{"formula": "InGaY2N4", "sg": "R3m", "xc": "r2SCAN", "ρ [g/cm3]": 5.478, "avg. NN distance rNN [Å]": 2.118, "unit cell dimension a [Å]": 3.550, "c lattice constant [Å]": 34.87, "mean bond length between the Y site and its 4 nearest neighbours [Å]": 2.234}
{"formula": "Ag2Ga2STe3", "sg": "C2", "case": "at 1.5 GPa", "xc": "SevenNet-l3i5 (machine-learned potential)", "remark": "without LO-TO splitting", "highest-frequency Γ mode without LO–TO splitting [cm⁻¹]": 300}
{"formula": "LaNiAl4Ge2", "sg": "R-3m", "case": "biaxial ε∥ = -1%, (0001) plane", "xc": "r2SCAN+rVV10", "DOS near EF (about ±0.2 eV) [states/eV per atom]": 0.193, "strain energy per atom [meV atom⁻¹]": 2.400, "average in-plane stress (tensile positive) [GPa]": -2.073}
{"formula": "K3HCl2", "sg": "P-3m1", "case": "+0.75% [11-20] uniaxial strain", "xc": "r2SCAN", "wavenumber of the lowest-lying optical phonon at the Brillouin zone centre (negative if imaginary) [cm⁻¹]": 67.65, "mean electronic dielectric constant ε∞": 2.340, "direction-averaged n(0)": 1.530}
{"formula": "InSi2", "sg": "R-3m", "case": "with the lattice vectors of InGa2", "xc": "r2SCAN", "DOS near EF (about ±0.2 eV) [states/eV per atom]": 0.444, "average Fermi velocity [10⁵ m/s]": 8.026, "Drude plasma energy ħω_p averaged over directions [eV]": 6.579, "basal-plane Drude plasma energy ħω_p [eV]": 6.049, "ħω_p,c [eV]": 7.528, "mean ρ0 × λ over crystal directions [10⁻¹⁶ Ω m²]": 11.80}
{"formula": "ZrGe", "sg": "Fm-3m", "xc": "r2SCAN", "E_f [eV atom⁻¹]": -0.86}
{"formula": "Ta5Sn", "sg": "Cmmm", "xc": "HSE06", "DOS near EF (about ±0.2 eV) [states/eV per atom]": 0.452}
{"formula": "ordered In0.4Al0.6P0.2As0.8", "sg": "I-4m2", "case": "under an applied pressure of 2 GPa", "xc": "r2SCAN", "remark": "without LO-TO splitting", "highest-frequency Γ mode without LO–TO splitting [cm⁻¹]": 422}